First-principles data

According to DFT (r2SCAN), an O atom (bonded to 2 Ga; to 2 Ga and 1 Zn without the defect; 1.78 Å from the defect) at interstitial H (charge +1; as a hydroxyl; nearest metals Ga at 2.4 Å, Ga at 2.4 Å, Ga at 2.6 Å, Ga at 2.9 Å and Ga at 2.9 Å) in amorphous Ga-Zn oxide (Ga:Zn = 2:1) (remark: not checked against measurements; a learned potential made the glass; includes a lasting rearrangement of the glass; without the cell's charged background, about 0.2 eV higher per unit of positive charge; with the core hole its sign may differ) has an initial-state ΔBE(O 1s) vs. the O mean in the defect-free film of -0.20 eV and a change in the atom's initial-state O 1s binding energy on introducing the defect of -0.41 eV. According to hybrid DFT (HSE06), an antimony dopant on a gallium site in ZB GaAs (in its lowest form at each charge) has a trap level E_t − E_v (2+/+) of 0.76 eV, a shift per unit pressure of the (+2/+1) defect level measured from the valence band edge, E_T − E_V of 12 meV/GPa and a pressure dependence of the (+2/+1) level depth below E_C, d(E_C − E_T)/dP of 105 meV/GPa. At the rev-vdW-DF2 level, MoOCl4 adsorbed on Mo(321) precovered with 5.4 Si per nm² (1.11 nm² cell) (remark: it may split as it lands) shows a closest Mo(ads)–Si(surf) contact of 2.49 Å, a shortest bond between an Mo atom of the adsorbate and an Mo atom of the surface of 2.80 Å, a closest Cl(ads)–Mo(surf) contact of 2.46 Å, a closest Cl(ads)–Si(surf) contact of 2.28 Å, a closest O(ads)–Mo(surf) contact of 2.04 Å and a longest Mo–Cl bond in the adsorbed species of 2.60 Å. At the hybrid DFT (HSE06) level, a copper–silicon defect pair (Cu_Zn–Si_Zn) in wurtzite ZnO (charge +2, spin 1/2, about C1 symmetry, nucleus: Zn with 4 O at 1.96 to 2.00 Å, 3.18 Å from the atom with the most spin) shows a C_Q(⁶⁷Zn) of 4.74 MHz, an EFG asymmetry parameter η of 0.81, a net spin within the atom's Voronoi cell of 0.005 electrons, a local p-channel spin population (PAW-sphere projection) of 0.001 electrons and a N_d↑ − N_d↓ in the atom's PAW sphere of 0.003 electrons. According to r2SCAN on HSE06 geometries, a bismuth dopant on a tin site in rutile SnO2 (charge 0, spin 1/2, about D2h symmetry, nucleus: O with 2 Sn at 2.05 Å and 1 Bi at 2.18 Å, 2.18 Å from the atom with the most spin, mean of 4 alike) has a ¹⁷O quadrupole coupling constant of 6.52 MHz and a net spin within the atom's Voronoi cell of 0.107 electrons. At the hybrid DFT (HSE06) level, a carbon–yttrium defect pair (C_O–Y_Al) in α-Al2O3 (in its lowest form at each charge) (remark: the supercell may bias an open shell's anisotropy; not checked against measurements) shows a lowest eigenvalue of the elastic dipole tensor in charge state 0 (positive for lattice expansion) of 21.8 eV, an intermediate eigenvalue of the elastic dipole tensor in charge state 0 (positive for lattice expansion) of 28.4 eV and a maximum eigenvalue of the elastic dipole tensor P_ij for q = 0 (positive = expansive) of 37.7 eV. At the HSE06 ΔSCF on r2SCAN geometries level, a beryllium–hydrogen defect pair (Be_Ga–H_i) in hexagonal GaN (charge 0, atom: N with 1 H at 1.01 Å and 3 Ga at 1.94 Å, 1.0 Å from the defect) (remark: such values missed their lab check) shows an E_B(N 1s) − E_B(N 1s, perfect crystal) of 0.79 eV. According to hybrid DFT (HSE06), a sodium–vacancy defect pair (Na_Mg–V_Mg) in B1 MgO (charge +1, spin 2, about C2v symmetry, nucleus: Na with 6 O at 2.21 to 2.25 Å, part of the defect, 2.25 Å from the atom with the most spin) has an e²qQ/h for ²³Na of -2.18 MHz, an EFG asymmetry parameter η of 0.31, a net spin within the atom's Voronoi cell of -0.002 electrons, a spin-up minus spin-down s occupation in the atom's PAW sphere of -0.001 electrons and a local p-channel spin population (PAW-sphere projection) of -0.001 electrons. At the PBEsol ΔSCF on r2SCAN+rVV10 geometries level, a surface O atom (bonded to H and Hf, and to Ta of the adsorbate; donating an H bond to O; 0.6 Å above the adsorbate-free surface's top heavy atom) beside reacted Ta(NtBu)(NEt2)3 (turned into C16H40N4Ta (with H from the slab, on O)) on monoclinic HfO2(-111) hydroxylated to 2.3 bridged and 2.3 terminal OH groups/nm² (coverage 0.57 per nm²) (remark: its lab check passed, but had no case like this; other products may be lower) shows an O 1s core-level binding energy (CLBE, from the surface's pre-adsorption vacuum level, aligned to one measured peak) of 535.97 eV and an O 1s BE shift from the substrate signal of 0.63 eV. According to r2SCAN-D4/SMD//B3LYP-D4 with no outer waters, the aqueous conversion of [Ce(C3H6NO3)(H2O)6]²⁺ (capped square antiprismatic, doublet, ligand bound by 1 alcohol OH, 1 amine N and 1 carboxyl O, protonated at coordinated alcohol O) to [Ce(C3H6NO3)(H2O)5]²⁺ (dodecahedral, doublet, ligand bound by 1 alcohol OH, 1 amine N and 1 carboxyl O, protonated at coordinated alcohol O) (balanced by liquid water; ligand, in any protonation state: L-serinate) (remark: not checked against measurements; Ce's f orbital was held fixed, which can move it by several kJ/mol) has a standard Gibbs free energy change at 25 °C of 7.2 kJ mol⁻¹. At the PBEsol ΔSCF on r2SCAN+rVV10 geometries level, a surface O atom (bonded to H, and to S of the adsorbate; accepting an H bond from O, donating an H bond to O; 0.7 Å above the adsorbate-free surface's top heavy atom) beside reacted atomic S (turned into HOS (with OH from the slab, on Si)) on α-quartz SiO2(0001) with 9.7 geminal silanols per nm² (coverage 0.70 per nm²) (remark: its lab check passed, but had no case like this; other products may be lower) shows an O 1s core-level binding energy (CLBE, from the surface's pre-adsorption vacuum level, aligned to one measured peak) of 538.57 eV and an O 1s BE shift from the substrate signal of 0.60 eV. According to RPBE, silver on a lattice site in fcc Co (remark: this method missed its lab check) has a hydrostatic strain-induced shift in formation energy at ΔV/V = -1.5% of 129 meV, a hydrostatic strain-induced shift in formation energy at ΔV/V = +1.5% of -124 meV, a formation energy relative to the unstrained crystal at -2% biaxial strain in the (111) plane of 259 meV, a formation energy relative to the unstrained crystal at +2% biaxial strain in the (111) plane of -234 meV, a ΔE_f at -1% strain under uniaxial stress along [100] of 23 meV and a ΔE_f at +1% strain under uniaxial stress along [100] of -23 meV. According to RPBE//rev-vdW-DF2, the reaction H2* → 2 H* on Ru(0001) precovered with 2.5 MeCp per nm² (1.59 nm² cell) has an activation energy of the reverse reaction from the separately adsorbed products of 0.80 eV and an apparent activation energy relative to the gas-phase reactant of -0.01 eV. According to DFT (r2SCAN), an O atom (bonded to 4 In at 2.14 to 2.32 Å) in a-In–Ga–Zn–O with cation ratio In:Ga:Zn = 10:1:1 (defect-free, quenched sample 6) (remark: such values missed their lab check; a learned potential made the glass) has a ¹⁷O QCC (C_Q) of -2.73 MHz and an EFG asymmetry parameter η of 0.70. At the rev-vdW-DF2 level, the reaction AlH3(N(CH3)3)* → AlH2(N(CH3)3)* + H* on Al/Co-terminated CoAl(110) precovered with 3.3 CH2CHCH2 per nm² (0.91 nm² cell) (remark: this method missed its lab check on clean surfaces' barriers) shows an activation barrier relative to the adsorbed reactant of 0.26 eV, an apparent activation energy relative to the gas-phase reactant of -2.49 eV and a change in apparent activation energy relative to the clean surface, both measured from the gas phase of 0.91 eV. At the hybrid DFT (HSE06) level, As on C's site next to Mg on C's site in C in Fd-3m (charge 0, spin 1/2, about C3v symmetry, nucleus: C with 4 C at 1.49 to 1.55 Å, 4.84 Å from the atom with the most spin, mean of 3 alike) shows an isotropic HFCC for ¹³C of 5.32 MHz, an axial component b of the carbon-13 hyperfine tensor (A∥ = a + 2b) of 0.92 MHz, a net spin within the atom's Voronoi cell of 0.007 electrons, a spin-up minus spin-down s occupation in the atom's PAW sphere of 0.001 electrons and a local p-channel spin population (PAW-sphere projection) of 0.002 electrons. According to DFT (r2SCAN), a freestanding nanowire (growth direction [100], diameter 0.57 nm) of OsSi in Pm-3m (6 atoms per repeat, as Os3Si3) (remark: magnetic here, unlike the bulk, perhaps spuriously; functionals differ widely on its moments; its moments gain little, and may vanish with more k-points) has a maximum atomic magnetic moment of 0.29 Bohr magnetons, an algebraically smallest magnetic moment on any atom (largest moment defined as positive) of -0.01 Bohr magnetons and a signed sum of atomic magnetic moments in the 6-atom cell of 0.38 Bohr magnetons. According to r2SCAN+rVV10//rev-vdW-DF2, Si2H6 adsorbed on a Co/Si-terminated CoSi(100) slab already carrying 1.3 iPr-amd per nm² (1.56 nm² cell, iPr-amd: N,N'-diisopropylacetamidinate) (remark: the same calculation in rev-vdW-DF2 missed its lab check on clean surfaces; it may split as it lands; the slab's lower magnetic state isn't used) has an adsorbate binding energy (negative = attractive) of -2.55 eV. According to PBE0-D3(BJ)/SMD//B3LYP-D4, the aqueous oxidation of the Si-Si bond of SiH3-SiH3 (a cluster model of silicon) by HO2⁻ (1 further explicit water, etchant at 1 mol/L, multistep oxidation) (remark: this method missed its lab check; in ωB97M-V/SMD it lies below a neighboring minimum, so is no barrier from that side; with so few waters the separated reactants lie too high, so the etchant seems too reactive) has a ΔG_TS1 relative to the sum of the isolated reactants (Si–O bond making, T = 25 °C) of 28.3 kJ mol⁻¹. According to optB88-vdW//rev-vdW-DF2, the dissociation of adsorbed SiH3SiH2 into adsorbed SiH3 and SiH2 on Si-terminated Mo3Si(110) with 4.4 preadsorbed Cl atoms per nm² (1.35 nm² cell) (remark: not checked against measurements; the layer rearranges into a higher form than its reference, and a lower one may exist; an adsorbate has partly split; an adsorbed state may be short-lived) has a Δ_rE for separately adsorbed species of -0.46 eV. At the r2SCAN-D4/SMD//B3LYP-D4 level, the aqueous oxidation of the Cd-Te bond of Cd(OH)(H2O)2-TeH (a cluster model of CdTe) by Br2 (3 further explicit waters, etchant at 1 mol/L, multistep oxidation) (remark: this method missed its lab check; no saddle was found, so a constrained structure stands in for it; a structure keeps a stray imaginary mode; includes the metal's uptake of water; the metal may hold too few waters) shows a ΔG_TS1 relative to the sum of the isolated reactants (Te–Br bond making, T = 25 °C) of 5.9 kJ mol⁻¹ and a Gibbs energy of the third activated complex (Te-Br bond forming) minus the summed Gibbs energies of the individual reactants at 25 °C of -123.1 kJ mol⁻¹. According to rev-vdW-DF2, the band of the skeletal bend at CH bonded to two C and Rh (the 2nd highest in wavenumber of 3 such; 2 modes per cell) at the reacting site before the step C5H5* + H* → CpH (earlier: CpH dissociates at a bond to H) on pristine Rh(111) (1.0 nm² cell) (remark: such values missed their lab check in r2SCAN+rVV10) has an ω_harm (intensity-weighted mean) of 586 cm^-1. At the DFT (r2SCAN) level, a barium dopant on a zinc site in Zn7MgSe8 in F-43m (an ordered alloy, on the 4b site with 4 Se neighbours at a mean 2.47 Å) shows a net atomic charge of Ba from Bader analysis, defect charge state 0 of 1.41 e. According to LAK on r2SCAN geometries, an O atom (bonded to 2 Ga and 1 Zn; 2.81 Å from the defect) at interstitial H (charge -1; as H on metal; nearest metals Zn at 1.6 Å, Ga at 1.9 Å, Ga at 3.0 Å, Ga at 3.1 Å and Ga at 3.2 Å) in a-In–Ga–Zn–O with cation ratio In:Ga:Zn = 1:2:1 (remark: such values missed their lab check; a learned potential made the glass; usually not the lowest form at this charge) has a ¹⁷O QCC (C_Q) of 4.68 MHz.